(0001)-oriented α-Al2O3 with its surface hydroxylated to 15.3 bridging OH per nm², C atom (in C6H6N; bonded to H and 2 C; one of 5 alike) of the adsorbed product of the step OH* + aniline → NHPh* + H2O, adsorbed at an areal density of 0.73/nm²; r2SCAN+rVV10 (remark: the product may have lower forms); C–H bond length 1.08 Å; interatomic distance between bonded C atoms 1.39 Å; perpendicular height above the outermost heavy atom of the adsorbate-free substrate 4.4 Å
SiH3I adsorbate on the silicon-terminated (111) face of TiSi2 in the C54 structure; rev-vdW-DF2 (remark: this method missed its lab check; a pose with a barely broken bond is lower; some starts fell apart, so it may be short-lived); surface binding energy of the adsorbate, E_b (negative if bound) -0.37 eV; E_form (ref. SiH4(g), HI(g), H2(g)) -1.02 eV
Mo(110) (clean), band of the up-and-down vibration of H bonded to three Mo (mixed with the in-plane vibration of H bonded to three Mo; one mode per cell) at the reacting site before the step Cl* + H* → HCl (earlier: HCl dissociates at a bond to H), 1.1 nm² surface cell; PBEsol (remark: such values missed their lab check in r2SCAN+rVV10); ν̃_harm 1130 cm⁻¹
bare Cu(111) slab, RuO4 adsorbed on a full inhibitor layer of butanethiol (bound by BuSH → C4H9S* + ½ H2; 6.1 per nm²), less one molecule per cell,, surface cell area 1.48 nm²; transition-state theory on rev-vdW-DF2//r2SCAN+rVV10 (remark: not checked against measurements; its electronic state is in doubt; with estimated vibrations); activation energy for molecular desorption from the Arrhenius equation at 250 °C 2.37 eV; log10 of the molecular desorption rate constant in s⁻¹ at 150 °C -11.2; log10 of the molecular desorption rate constant in s⁻¹ at 250 °C -5.8; log10 of the molecular desorption rate constant in s⁻¹ at 350 °C -2.1
bare Ru(0001) slab, reaction [C11H19O2]* + HfCp(NMe2)3 → NMe2* + [C11H19O2]Hf(C5H5)(NMe2)2* (HfCp(NMe2)3 = (cyclopentadienyl)tris(dimethylamido)hafnium) at a full inhibitor layer of 2,2,6,6-tetramethyl-3,5-heptanedione (enol) (bound by Hthd → C11H19O2* + ½ H2; 1.9 per nm²), A = 1.57 nm², P = 10 Pa; transition-state theory on r2SCAN+rVV10 (remark: not checked against measurements; from a constrained structure, not a true saddle; with estimated vibrations); log10 of the forward prefactor in s⁻¹ at 250 °C, with the adsorbed state as the initial state 8.4; log10 of the rate constant from the adsorbed state in s⁻¹ at 250 °C -18.6
a-InGaZnO (In:Ga:Zn = 1:1:4), O atom (bonded to 2 Ga and 1 Zn; 2.79 Å from the defect) at an O vacancy holding one H (charge +1; as H on metal; the missing O was bonded to 1 Ga and 2 Zn; nearest metals Ga at 1.7 Å, Zn at 1.9 Å, Zn at 2.9 Å, Ga at 3.4 Å and Zn at 3.4 Å); HSE06 on r2SCAN geometries (remark: such values missed their lab check; a learned potential made the glass); ¹⁷O NMR quadrupolar coupling parameter C_Q 5.22 MHz
beta-silicon nitride, platinum interstitial defect (Pt_i), charge 0, atom: Pt with 9 N at 2.37 to 2.92 Å and 5 Si at 2.67 to 3.06 Å, part of the defect; HSE06 ΔSCF on r2SCAN geometries (remark: such values missed their lab check, which had only other elements); Pt 4f core-level shift with respect to Pt_Si in the 0 charge state -4.90 eV
non-crystalline InGaZnO4, O atom (bonded to 1 In, 1 Ga and 2 Zn; 3.45 Å from the defect) at an O vacancy (charge 0; the missing O was bonded to 1 In, 1 Ga and 1 Zn; nearest metals In at 1.4 Å, Ga at 1.6 Å, Zn at 2.3 Å, Zn at 2.8 Å and Zn at 3.0 Å); r2SCAN (remark: such values missed their lab check; a learned potential made the glass); ¹⁷O NMR quadrupolar coupling parameter C_Q 3.06 MHz; EFG tensor asymmetry 0.27
gas-phase reaction TiCl3(NH2) → TiCl2(NH2) + Cl; a collision-limit estimate on CCSD(T)//PBE0-D3(BJ) (remark: not checked against measurements); log10(k∞,max/s⁻¹) at 200 °C -26.3; log10(k∞,max/s⁻¹) at 300 °C -18.8; log10(k∞,max/s⁻¹) at 400 °C -13.6
SiBrI2(ads) on Si-terminated WSi2(112), tetragonal phase; optB88-vdW//rev-vdW-DF2 (remark: the same calculation in rev-vdW-DF2 missed its lab check); energy of formation from HBr(g), SiH4(g), HI(g) and H2(g) -3.65 eV
a free-standing (011) film of 8 cation layers cut from monoclinic (P21/c) ZrO2, 1×2 cell, bare; one-shot HSE06 on r2SCAN+rVV10 orbitals and geometries (remark: this method missed its lab check; the k-mesh can miss a band edge); E_vac − E_VBM(bulk) averaged over both surfaces 7.02 eV
In-N hydrolysis step in acidic wet etching of InN (modeled by the In(OH)F(H2O)-NHIn(OH)2(H2O) cluster) with aqueous H3O⁺, reactants plus 3 explicit H2O, etchant conc. 1 M, hydrolysis route; r2SCAN-D4/SMD//B3LYP-D4 (remark: this method missed its lab check; the metal has fewer neighbors than in many solids, so may react far more easily than its film; the metal may hold too few waters; ωB97M-V's barriers on metals are below measured ones; forms with a further bridge, which can be much lower, were left out); Gibbs energy of activation at 25 °C taken as the largest increase from the reactants or any preceding minimum 70.8 kJ/mol; lg(k/s⁻¹) per bond from Eyring theory at 25 °C and c(etchant) = 1 mol/L 0.4
elementary step C2H2* → 2CH* on the Rh(111) surface; rev-vdW-DF2 (remark: this method missed its lab check); activation energy (E_a) relative to the adsorbed reactant state 0.68 eV; saddle-point energy with respect to the gaseous reactant -2.18 eV
dried amorphous SiO2, with strained, exposed Si and 1.4 free OH per nm², reaction O-H* + Ru(tmm)(CO)3 → O-Ru(CO)3(tmm·H)* (Ru(tmm)(CO)3 = tricarbonyl(trimethylenemethane)ruthenium) at a full inhibitor layer of aniline (bound by aniline → C6H6N* + H*; 1.4 per nm²), 1.45 nm² cell, gas at 10 Pa; transition-state theory on r2SCAN+rVV10 (remark: not checked against measurements; a higher saddle may lie on the way; an unconfirmed saddle; one patch of a glass that a learned potential made; the slab has a lower form; with estimated vibrations); Arrhenius activation energy of the reaction from the adsorbed state at 250 °C 1.12 eV; log10 of the forward prefactor in s⁻¹ at 250 °C, with the adsorbed state as the initial state 12.4; log10 of the rate constant from the adsorbed state in s⁻¹ at 250 °C 1.6; log10(k_−1/s⁻¹) for the reverse step at 250 °C 2.4; log10 of the site-normalized forward reaction rate in s⁻¹ at 250 °C, treating the reaction as irreversible -6.4
dissociative electron attachment to gas-phase Hf(O)H yielding O⁻ and HfH; CCSD(T)//ωB97X-D3(BJ) (remark: not checked against measurements); minimum energy thermochemically required for the reaction at 0 K 6.33 eV
ZnO (zinc(II) oxide), native oxygen interstitial (O_i), charge +1, spin 1/2, about C1 symmetry, nucleus: Zn with 4 O at 1.97 to 1.98 Å, 2.92 Å from the atom with the most spin; HSE06; quadrupole coupling constant of ⁶⁷Zn -2.09 MHz; asymmetry parameter of the electric-field-gradient (EFG) tensor 0.68; spin density integrated over the atom's Voronoi cell 0.000 electrons; d-projected spin magnetization within the atom's PAW sphere 0.001 electrons
gas-phase dissociation AlMe(NCO)⁻ → Al(NCO) + CH3⁻; ωB97M-V//ωB97X-D3(BJ) (remark: not checked against measurements); dissociation energy (T = 0 K) 2.95 eV
monoclinic gallium(III) oxide, carbon incorporated on the gallium sublattice (C_Ga), average over crystal directions, C relaxed away from the tetrahedral Ga position, charge state +1, 1 × 10²⁰ defects per cm³, phonon–carrier scattering not included; PBEsol (partly with r2SCAN force constants) + T-matrix and Boltzmann transport (remark: the same calculation in r2SCAN missed its lab check on dopants that give free carriers); LTC at 300 K with the defect modelled solely by its mass difference ΔM 16.3 W/mK
surface reaction CH2OH* → CHOH* + H* on the Si-terminated IrSi(011) surface (axes b < a < c); optB88-vdW//rev-vdW-DF2 (remark: not checked against measurements); ΔE of reaction with adsorbates at infinite separation 0.23 eV
N adsorbed on free-standing single-layer InSe; r2SCAN+rVV10 (remark: the same atoms are lower as another defect; such values missed their lab check); donor level (1+/0) above E_v 0.21 eV; donor level (1+/0) below E_c 1.86 eV; charge-state transition energy E(+1/0) on the absolute vacuum scale -6.06 eV; acceptor level (0/1−) above E_v 1.90 eV; acceptor level (0/1−) below E_c 0.17 eV; charge-state transition energy E(0/-1) on the absolute vacuum scale -4.37 eV
oxygen vacancy near the HfO2/Si(001) interface, 6.6 Å into amorphous HfO2 from interface 2, the lower (001) face of Si against HfO2, site bonded to 3 Hf; HSE06 (remark: one site in one model; this method missed its lab check); 177Hf isotropic hyperfine interaction at the main spin-bearing atom, charge state +1 419.6 MHz
gaseous HfCl(NH2)3, name: triamidochlorohafnium; binary-encounter-Bethe (BEB) theory on Hartree-Fock orbitals with an ωB97M-V threshold (remark: not checked against measurements; Hartree-Fock's electronic state may differ from DFT's); total electron impact ionisation cross-section at 10 eV 0.0428 Å²; total electron impact ionisation cross-section at 12 eV 0.525 Å²; total electron impact ionisation cross-section at 15 eV 2.21 Å²; total electron impact ionisation cross-section at 20 eV 5.57 Å²; total electron impact ionisation cross-section at 30 eV 10.1 Å²; total electron impact ionisation cross-section at 50 eV 13.9 Å²
a-SiOₓ (x = 1.75, Si40O70 model), reaction Si-O + NH3 → Si-NH2 + H-O of one molecule with one Si-O bond, avg. over 3 typical bond sites; r2SCAN on r2SCAN+rVV10 geometries (remark: barely checked against measurements; the glass is a bond-switching model; probably about 0.2 eV too low, to judge by coupled cluster on molecules; at some sites the attacked bond doesn't fully break; at some sites it includes the molecule's move from another atom, where it may react more easily); E_TS − E(lowest state of the molecule beside the bond) 2.28 eV
reaction Co(tmeda)* → Co(CH3N(CH2)CH2CH2N(CH3)CH3)* + H* on Si-terminated CoSi2(111), tmeda: tetramethylethylenediamine; rev-vdW-DF2; breaking C-H bond distance at the TS 1.70 Å; magnitude of the imaginary vibrational wavenumber at the saddle point, slab kept rigid 567 cm⁻¹; total net Bader charge of the adsorbed species in the TS geometry 0.08 e; ZPE correction to the forward barrier -0.21 eV
4H-silicon carbide (P63mc), native silicon interstitial (Si_i), 4H polytype, charge +4, atom: C with 5 Si at 1.83 to 2.02 Å, 1.8 Å from the defect; HSE06 ΔSCF on r2SCAN geometries (remark: such values missed their lab check); C 1s XPS chemical shift vs. the equivalent site in the defect-free crystal 3.00 eV; C 1s BE shift referenced to the mean over C sites in the pristine host 2.97 eV
gas-phase reaction In(CF3)3 → In(CF3)2 + CF3; a collision-limit estimate on CCSD(T)//PBE0-D3(BJ) (remark: not checked against measurements); log10(k∞,max/s⁻¹) at 200 °C -7.7; log10(k∞,max/s⁻¹) at 300 °C -3.1; log10(k∞,max/s⁻¹) at 400 °C 0.1
a regular Si-O bond near the interface of amorphous ZrO2 on amorphous SiO2, 1.4 Å into the amorphous SiO2 from interface 1, total charge 0, reaction: Si-O + H2 → Si-H + H-O; RPBE + transition-state theory with a kT/h prefactor (remark: one path at one site in one model; not checked against measurements); decadic logarithm of the forward rate constant in 1/s, corrected for zero-point energy, at 125 °C -37.3; decadic logarithm of the forward rate constant in 1/s, corrected for zero-point energy, at 400 °C -16.5
Lu4PdGa12 (Im-3m), r2SCAN structure; HSE06; areal ballistic conductance for transport normal to the (001) plane 0.251 ×10¹⁵ S/m²; areal ballistic conductance for transport normal to the (110) plane 0.252 ×10¹⁵ S/m²; areal ballistic conductance for transport normal to the (111) plane 0.258 ×10¹⁵ S/m²
the first transition state in the aqueous cleavage of the Mo-O bond of MoO2(OH)-OMoO2OH (a cluster model of MoO3) by NH3, 3 further explicit waters, etchant at 1 mol/L, a path on which the metal first binds the new group; at this point: Mo-N forms and H transfer; ωB97M-V/SMD//B3LYP-D4; WBI of the Mo–O bond to the leaving group 0.86; IAO charge on the central Mo atom 1.94 e; IAO charge q(O) of the leaving atom -0.81 e; WBI of the forming Mo–N bond 0.06
AlCl2I* on γ-TiAl(110) with Al termination; detailed balance with unit sticking on RPBE//rev-vdW-DF2 (remark: the same calculation in rev-vdW-DF2 missed its lab check on binding energies; some starts fell apart, so it may be short-lived); log10 k_des (s⁻¹) at 200 °C 4.8; log10 k_des (s⁻¹) at 300 °C 6.9; log10 k_des (s⁻¹) at 400 °C 8.4
aqueous conversion of [Ce(H2O)8]³⁺ (square antiprismatic, doublet) to [Ce(H2O)9]³⁺ (tricapped trigonal prismatic, doublet), reaction balanced with liquid water; PBE0-D3(BJ)/SMD//B3LYP-D4 with no outer waters (remark: not checked against measurements); standard ΔG at 25 °C 3.0 kJ/mol
otherwise adsorbate-free Si(001)-(2×1) slab containing rebonded SB steps, reaction CH3* + H* → CH4(g) (recombinative desorption) at two neighbouring rebonded atoms at a step's foot (Si-CH3 and Ge-H), 4.73 nm² supercell; transition-state theory on r2SCAN+rVV10 (remark: this method missed its lab check on barriers; its electronic state is in doubt; the steps were kept buckled, though a level form with spins is lower in some methods); log10 of the rate coefficient for crossing the barrier, in s⁻¹, at 400 °C -5.4; log10 of the rate coefficient for crossing the barrier, in s⁻¹, at 600 °C -1.1; log10 of the rate coefficient for crossing the barrier, in s⁻¹, at 800 °C 1.6; log10 of the rate coefficient for crossing the barrier, in s⁻¹, at 1000 °C 3.5